First-principles data

When SrSn5 (space group Immm) is calculated with DFT-LDA, the computed band gap is 0.00 eV. When the (110) face of Ti-Nb-Mo compound TiNb2Mo (space group Fm-3m, No. 225) (4.5-Å-thick slab) is calculated with optB88-vdW, the work function is 4.49 eV. When a manganese-for-iron substitution (Mn(Fe)) in tau4-FeAl3Si2 (space group Pbcn, No. 60) (sublattice concentration 1/4) is calculated with DFT-LDA, the substitution energy is 0.50 eV. We ran hybrid DFT (HSE06) on Zn2CdHg4STe6 (space group Cm, No. 8) and found that its volume is 31.9 Å³/atom. When a neutral arsenic vacancy (V(As)) in K3BiAs6Se12 (space group P-3, No. 147) (simulation box of 44 atoms) is calculated with DFT (PBEsol), the net spin moment of the cell is 1 μB and the largest spin moment on one atom is 0.213 μB. We ran DFT-LDA on Ti4InC2P(11-20) (space group P-6m2, No. 187) (4.7-Å-thick slab) (remark: doubtful: it includes the strain energy of another functional's geometry) and found that its surface energy is 2.59 J/m2. We ran DFT (PBEsol) on a tellurium-for-gallium substitution (Te(Ga)) in WZ GaAs (sublattice concentration 1/18) (remark: doubtful) and found that its substitution energy is 2.83 eV. We ran DFT (PBEsol) on RbKSb2S4(100) (space group C2, No. 5) (19.0-Å-thick slab) and found that its surface energy is 0.23 J/m2. When a (110) thin film of Sc-Au-Zn-Al compound ScAuZnAl (roughly 9 angstroms thick) is calculated with HISS+SOC, the density of states within about 0.2 eV of the Fermi level is 0.311 states/eV per atom. When the (001) face of Au-Ag-Zn compound Au2Ag3Zn6 (space group C2/m, No. 12) (10.0-Å-thick slab) is calculated with hybrid DFT (HSE06) (remark: doubtful: it includes the strain energy of another functional's geometry), the surface energy is 0.83 J/m2. We ran SevenNet-l3i5 (machine-learned potential) on a neutral sulfur vacancy (V(S)) in Pu2O2S (space group P-3m1, No. 164) (30-atom host supercell, chemical potentials taken from the elemental phases) and found that its formation energy is 3.26 eV. We ran DFT (r2SCAN) on a neutral calcium vacancy (V(Ca)) (site 2 of 2) in calcium manganese tin selenide Ca2MnSnSe4 (space group P2/m, No. 10) (simulation box of 32 atoms) and found that its largest spin moment on one atom is 4.632 μB.